{"compound": "bare Mo(110)", "system": "MoO2Cl2 adsorbed on a full inhibitor layer of hexafluoroacetylacetone (enol) (bound by Hhfac → C5HO2F6* + ½ H2; 2.6 per nm²), less one molecule per cell,, 1.54 nm² cell, gas at 10 Pa", "method": "transition-state theory on optB88-vdW//r2SCAN+rVV10", "remark": "not checked against measurements; with estimated vibrations", "base-10 logarithm of the equilibrium fractional coverage of the intact adsorbate at 400 °C, without reactions": 0.0}
{"compound": "a-Al2O3 (7.2 OH/nm²)", "system": "Mo(C6H6)2 adsorbed on a full inhibitor layer of acetylacetone (enol) (bound by Hacac + OH* → C5H7O2* + H2O; 3.6 per nm²), 1.11 nm² periodic slab model", "method": "transition-state theory on HSE06-D3(BJ)//r2SCAN+rVV10", "remark": "not checked against measurements; a structure isn't fully relaxed; one patch of a glass that a learned potential made; the slab has a lower form; with estimated vibrations", "Arrhenius activation energy of molecular desorption at 250 °C [eV]": 0.59, "150 °C rate constant for desorption as the intact molecule, as log10(k/s⁻¹)": 9.4, "250 °C rate constant for desorption as the intact molecule, as log10(k/s⁻¹)": 10.7, "350 °C rate constant for desorption as the intact molecule, as log10(k/s⁻¹)": 11.6}
{"compound": "interstitial H in loosely packed, low-density amorphous InGaZnO4 (5.53 g/cm³)", "system": "q = -1, d(H–Zn) = 1.65 Å, 1.72 Å, d_min(H···O) = 2.73 Å", "method": "DFT-r2SCAN", "remark": "a learned potential made the glass; this method's wavenumbers just missed their lab check", "highest H vibrational frequency in the harmonic approximation [cm^-1]": 1541, "net atomic charge of H from Bader analysis [e]": -0.43}
{"compound": "alpha-quartz SiO2", "space_group": "P3221", "system": "vacancy of O next to interstitial H, charge -1, atom: O with 2 Si at 1.59 to 1.77 Å, 2.4 Å from the defect", "method": "PBEsol ΔSCF on r2SCAN geometries", "remark": "such values missed their lab check", "O 1s XPS chemical shift relative to the defect-free host [eV]": -2.38}
{"compound": "layered hexagonal (held flat) AlN with Cr on 8.33% of the cation sites", "system": "stress-free, one quasi-random Al44Cr4N48 cell", "method": "HSE06 on r2SCAN+rVV10 geometries", "remark": "this method missed its lab check", "calculated band gap (counting any defect levels) [eV]": 2.43}
{"compound": "InAs (F-43m) with Te replacing 1.56% of the As atoms (2.8×10²⁰ cm⁻³)", "system": "regular array of uncharged dopant atoms, r2SCAN+rVV10-optimized cell of the undoped host, spin-orbit effects omitted", "method": "TASK on r2SCAN geometries", "remark": "the same calculation in HSE06 missed its lab check", "calculated host band gap change from the same number of free electrons alone (jellium countercharge, no dopant atoms) [eV]": -0.011}
{"compound": "hydroxylated anatase TiO2(001) surface (4.7 terminal OH/nm²)", "system": "surface O atom (bonded to H and Ti, and to Ti of the adsorbate; donating an H bond to O; level with the adsorbate-free surface's top heavy atom) beside the adsorbed product of the step O-Ti(OiPr)3* + O3 → O-Ti(OiPr)2(OCMe2-OOOH)* (earlier: Ti(OiPr)4 binds at O-H and loses OiPr as iPrOH), areal coverage of 0.78 per square nanometer", "method": "r2SCAN on r2SCAN+rVV10 geometries", "remark": "the real surface's full reconstruction is left out; the product may have lower forms", "ground-state q_Bader(O) [e]": -1.26, "final-state partial charge on O from Bader analysis, including the charge of the core hole [e]": -0.82}
{"compound": "aqueous cleavage of the Si-O bond of Si(OH)2-O in the ring Si(OH)2O(SiH2O)2 (a cluster model of strained SiO2) by F⁻", "system": "associative pathway, 3 additional explicit waters, etchant concentration 1 mol/L", "method": "ωB97M-V/SMD//B3LYP-D4", "remark": "this method missed its lab check", "gas-phase electronic energy term in the Gibbs free energy barrier ΔG‡ at 25 °C [kJ mol⁻¹]": -115.9, "continuum solvation contribution to the Gibbs energy of activation at 25 °C [kJ mol⁻¹]": 81.6, "ΔZPE term of the free-energy barrier ΔG‡ at 25 °C [kJ mol⁻¹]": 16.3, "ΔH_therm contribution to ΔG‡(25 °C) [kJ mol⁻¹]": -5.3, "entropic barrier −TΔS‡ at 25 °C [kJ mol⁻¹]": 66.9}
{"compound": "gas-phase addition reaction of MoO2F2 with HCl giving MoO(OH)ClF2", "method": "PW6B95-D3(BJ)//ωB97X-D3(BJ)", "remark": "not checked against measurements", "H(products) − H(reactants) at 298 K [kJ mol⁻¹]": -25.4}
{"compound": "O vacancy with added 2 H near the interface of orthorhombic Hf0.5Zr0.5O2(100) on amorphous SiO2", "system": "in o-Hf0.5Zr0.5O2, 0.7 Å away from interface 1", "method": "DFT-r2SCAN", "remark": "one site in one model; the passivant doesn't stay bonded at the defect; its depth differs with its charge; the same calculation in HSE06 missed its lab check", "trap level E_t(+4/+2) referenced to E_V of orthorhombic Hf0.5Zr0.5O2 [eV]": 1.85}
{"compound": "diamond cubic Si", "space_group": "Fd-3m", "system": "Se on Si's site next to interstitial O, charge 0, atom: Si with 1 O at 1.61 Å, 2 Si at 2.32 Å and 1 Se at 2.43 Å, 1.6 Å from the defect", "method": "HSE06 ΔSCF on r2SCAN geometries", "remark": "such values missed their lab check; one k-point can split like atoms by about 0.3 eV; the frozen core may make Si's shifts 10 to 20% too large", "Si 2p XPS chemical shift relative to the defect-free host [eV]": 1.06}
{"compound": "beta-Si3N4", "system": "point defect N_Si, charge 0, spin 1/2, about C1 symmetry, nucleus: Si with 4 N at 1.71 to 1.77 Å, 2.63 Å from the atom with the most spin", "method": "PBEsol on HSE06 geometries", "remark": "the isotropic part lacks core polarization", "²⁹Si isotropic hyperfine coupling constant [MHz]": -33.1, "silicon-29 dipolar hyperfine coupling constant (A∥ − A_iso)/2 [MHz]": -2.31}
{"compound": "reaction hfac* → CHC(CF3)O* + CF3CO* on Rh(211)", "system": "hfac: hexafluoroacetylacetonate", "method": "rev-vdW-DF2", "TS bond distance of the cleaving C–C bond [Å]": 1.90, "ν‡ (magnitude of the imaginary frequency, fixed slab) [cm^-1]": 390, "q_ads(TS), net Bader charge [e]": -0.95, "ZPE correction to the forward barrier [eV]": -0.07}
{"compound": "CaCu5-type Pt5Sr", "system": "structure optimized with r2SCAN", "method": "LAK", "⟨v_F⟩ [×10⁵ m/s]": 6.06}
{"compound": "amorphous In-Ga mixed oxide with a molar In-to-Ga ratio of 3:1", "system": "In atom (bonded to 6 O; 3.24 Å from the defect) at interstitial H (charge +1; as a hydroxyl; nearest metals In at 2.5 Å, In at 2.7 Å, In at 2.7 Å, Ga at 2.8 Å and Ga at 2.9 Å)", "method": "LAK on r2SCAN geometries", "remark": "such values missed their lab check, which had only other elements; a learned potential made the glass; includes a lasting rearrangement of the glass", "¹¹⁵In NMR quadrupolar coupling parameter C_Q [MHz]": 203}
{"compound": "gaseous Ge(dmamp)", "system": "name: (1-dimethylamino-2-methyl-2-propoxo)germanium", "method": "binary-encounter-Bethe (BEB) theory on Hartree-Fock orbitals with an ωB97M-V threshold", "remark": "not checked against measurements", "total electron impact ionisation cross-section at 8 eV [Å²]": 1.16, "total electron impact ionisation cross-section at 10 eV [Å²]": 1.89, "total electron impact ionisation cross-section at 12 eV [Å²]": 2.75, "total electron impact ionisation cross-section at 15 eV [Å²]": 4.49, "total electron impact ionisation cross-section at 20 eV [Å²]": 8.90, "total electron impact ionisation cross-section at 30 eV [Å²]": 15.8}
{"compound": "uncovered (0001) face of cobalt", "system": "surface Co atom (bonded to 9 Co, and to O of the adsorbate; 0.1 Å above the adsorbate-free surface's top heavy atom; one of 9 alike) beside reacted O3 (split into 3 × O (on Co)), areal coverage of 1.19 per square nanometer", "method": "r2SCAN ΔSCF on r2SCAN+rVV10 geometries", "remark": "its calibration, in a metal, may not carry over; other products may be lower; about the mean of a spin-split line", "Co 2p3/2 core-level binding energy (CLBE, Fermi-level reference, aligned to one measured peak) [eV]": 778.49}
{"compound": "rocksalt MgO", "system": "point defect Zr_Mg, 1×10²⁰ cm⁻³ of defects in the +2 charge state, neglecting phonon-carrier scattering", "method": "r2SCAN + T-matrix and Boltzmann transport", "remark": "this method missed its lab check on dopants that give free carriers; the defect's scattering is probably a little low", "relative lowering of the 300 K lattice thermal conductivity [%]": 27, "Δ(1/κ) at 300 K [m K/kW]": 6.8}
{"compound": "a-SiN:H ([H] = 20 at.%, cell composition Si44N62H26)", "system": "reaction Si-N + H2 → Si-H + H-N of one molecule with one Si-N bond, one site chosen for a low-lying transition state, bond length 1.75 Å, 4 N on the attacked Si, 3 Si on the leaving N at 116° and 133° to the bond, molecule alongside prior to reaction", "method": "r2SCAN+rVV10", "remark": "the glass is a bond-switching model", "Bader effective charge of the Si being attacked [e]": 3.04, "atoms-in-molecules (AIM) net charge of the leaving nitrogen [e]": -2.28, "Bader charge on the attacking H atom of the molecule [e]": -0.03, "Bader charge of the transferred hydrogen [e]": 0.02}
{"compound": "Ge (Fd-3m) with Te on 1.56% of the Ge sites (6.8×10²⁰ cm⁻³)", "system": "periodic array of neutral dopants, at the undoped r2SCAN lattice, no spin-orbit coupling, conduction band edge taken at L", "method": "LAK on r2SCAN geometries", "remark": "not checked against measurements; the sampled k-points may miss some valleys", "electron Fermi energy (E_F − E_c) with the donors replaced by host atoms and their electrons compensated by jellium [eV]": 0.485}
{"compound": "4H-SiC", "space_group": "P63mc", "system": "Ni on Si's site, in its lowest form at each charge", "method": "DD-r2SCAN", "remark": "not checked against measurements", "lowest of the three principal elastic dipole components, charge -2, Fermi level pinned to the VBM (positive = lattice dilation) [eV]": 3.2, "second-largest principal value of the elastic dipole tensor P_ij at q = -2 with the Fermi level at the valence band edge (positive sign for expansion) [eV]": 3.2, "largest elastic dipole eigenvalue at charge -2, Fermi energy at the valence-band maximum (positive if the lattice expands) [eV]": 15.5}
{"compound": "O2* → 2 O* on CH2CHCH2-precovered Ir(111) (2.9 CH2CHCH2/nm²)", "system": "periodic surface cell of 1.03 square nanometres", "method": "rev-vdW-DF2", "TS bond distance of the cleaving O–O bond [Å]": 1.67, "ν‡ (magnitude of the imaginary frequency, fixed slab) [cm^-1]": 358, "q_ads(TS), net Bader charge [e]": -0.97, "ZPE correction to the forward barrier [eV]": -0.03}
{"compound": "3C-SiC (F-43m) with P on 0.926% of the Si sites (4.5×10²⁰ cm⁻³)", "system": "periodic array of neutral dopants, at the undoped r2SCAN lattice, no spin-orbit coupling", "method": "TASK on r2SCAN geometries", "remark": "not checked against measurements", "E_F − E_CBM [eV]": 0.319}
{"compound": "coincidence interface of Mo(110) with Ti(0001)", "system": "15:14 coincidence cell, rotation angle 0.4°, Ti strained by 1.4% and -0.6%", "method": "RPBE", "remark": "the same calculation in r2SCAN missed its lab check; an idealized interface; the partner has distorted; its electronic or magnetic state is unsure", "work of adhesion of the interface [J m-2]": 4.25}
{"compound": "amorphous Ga-Zn mixed oxide with a molar Ga-to-Zn ratio of 1:5", "system": "Zn atom (neighbours O at 1.92, 1.92 and 2.01 Å; nearest metal Zn at 2.53 Å; 2.18 Å from the defect) at an O vacancy (charge +1; the missing O was bonded to 5 Zn; nearest metals Zn at 2.2 Å, Zn at 2.2 Å, Zn at 2.3 Å, Zn at 2.4 Å and Zn at 2.7 Å)", "method": "LAK on r2SCAN geometries", "remark": "a learned potential made the glass; it may ionize in a larger cell; this form is never the stable one in HSE06", "s-projected atomic spin population (PAW sphere) [electrons]": 0.034, "p-orbital spin population in the atom's PAW sphere [electrons]": 0.042, "d-orbital spin population in the atom's PAW sphere [electrons]": 0.014}
{"compound": "rutile TiO2 with 2 Al for Ti and 1 O vacancy in 16 formula units", "system": "lowest arrangement found, (110) film strained 50% of the way to the lattice of IrO2, space group Cm, the ideal rutile cell's axes a ≤ b, single domain at 0 K and fixed strain", "method": "DFT-PBEsol", "remark": "the same calculation in r2SCAN+rVV10 missed its lab check; the rutile cell can't hold a distortion that may lower it; for one orientation of the dopants; the cell is polar, so this may be a frozen ferroelectric's response; r2SCAN+rVV10 missed a lab check of how strain shifts anatase's soft mode; undoped rutile TiO2 comes out much too soft", "out-of-plane induced polarization at 1 MV/cm (softer sense) [μC/cm2]": 5.91, "capacitive energy density at 1 MV/cm (E ⊥ film plane, softer bias direction) [J/cm³]": 2.95}
{"compound": "clean (110) facet of W", "system": "MoOCl4 adsorbed on a full inhibitor layer of bis(dimethylamino)dimethylsilane (bound by SiMe2(NMe2)2 → SiC4H12N* + C2H6N*; 1.3 per nm²), less one molecule per cell,, 1.48 nm² periodic slab model", "method": "transition-state theory on rev-vdW-DF2//r2SCAN+rVV10", "remark": "not checked against measurements; its electronic state is in doubt; with estimated vibrations", "Arrhenius activation energy of molecular desorption at 400 °C [eV]": 5.25, "250 °C rate constant for desorption as the intact molecule, as log10(k/s⁻¹)": -32.6, "400 °C rate constant for desorption as the intact molecule, as log10(k/s⁻¹)": -21.3, "550 °C rate constant for desorption as the intact molecule, as log10(k/s⁻¹)": -14.2}
{"compound": "monoclinic β polymorph of Ga2O3 (C2/m) with O-site H doping (site fraction 2.78%, dopant density 1.6×10²¹/cm³)", "system": "periodic array of neutral dopants, site beside 3 Ga (1 of them tetrahedral), at the undoped r2SCAN lattice, site symmetry m", "method": "DFT-r2SCAN", "remark": "not checked against measurements; another form is close in energy, and other methods may prefer it", "lattice strain along a if the cell were freed [%]": 0.213, "lattice strain along b if the cell were freed [%]": 0.413, "lattice strain normal to a and b if the cell were freed [%]": 0.350, "Δa/a per unit doping concentration [Å^3]": 2.05, "calculated lattice-strain contribution to the doping-induced band gap change [eV]": -0.077}
{"compound": "SiClF surface species on a TaSi2(10-12) slab with silicon termination", "method": "optB88-vdW//rev-vdW-DF2", "remark": "the same calculation in rev-vdW-DF2 missed its lab check", "E_form using HF, SiH4, HCl and H2 gases as references [eV]": -2.54}
{"compound": "manganese at the coincidence-lattice interface between the (111) face of Cu and the (0001) face of Ti", "system": "one impurity atom per 0.66 nm², near-coincidence match of 4:3 surface cells, in-plane rotation 30°, misfit accommodated by straining the titanium -0.6% and -0.6%", "method": "DFT-r2SCAN", "remark": "this method missed its lab check; an idealized interface, with no sites tried inside the Ti; the conductor would break within itself first", "Rice-Wang change in work of separation per solute atom, solute on the Cu fracture surface (negative if embrittling) [eV]": -0.14, "solute-induced change in work of separation, with the solute on the Cu side after fracture [J m-2]": -0.03}
{"compound": "AlN (wurtzite), Mg content 16.7% and Si content 16.7% of cation sites", "system": "(0001) film, equibiaxial strain -1%, one SQS realization (Al32Mg8Si8N48), single polarization domain", "method": "r2SCAN+rVV10", "remark": "not checked against measurements", "piezoelectric tensor element e33 [C m⁻²]": 1.26, "piezoelectric tensor element e31 [C m⁻²]": -0.64, "piezoelectric tensor element e15 [C m⁻²]": -0.38, "e31,eff of a substrate-clamped thin film [C m⁻²]": -1.00}
{"compound": "LaAl2", "space_group": "Fd-3m", "system": "0.2 atomic percent excess lanthanum", "method": "r2SCAN + transition-state theory with r2SCAN vibrations", "remark": "this method missed its lab check on diffusion in compounds; a lower path may exist", "-d ln D/d(1/k_BT) at 300 °C, D being the net-transport (not tracer) diffusivity of Al [eV]": 1.64, "log10 D_Al (cm²/s) at 100 °C, net transport, not tracer": -25.1, "log10 D_Al (cm²/s) at 300 °C, net transport, not tracer": -17.3, "log10 D_Al (cm²/s) at 400 °C, net transport, not tracer": -15.2, "pre-exponential factor of the net-transport (not tracer) diffusion coefficient of Al [cm²/s]": 0.001, "activation volume ΔV* of the net-transport diffusion coefficient of Al (not the tracer coefficient) [atomic volumes]": 0.65}